RaPb2Cl6 (P-3m1, #164) by r²SCAN+rVV10 -> E_f -1.9 eV atom⁻¹
ordered Hg0.5Cd0.5S (R-3m, #166) by r²SCAN+rVV10 -> E_f -0.4 eV atom⁻¹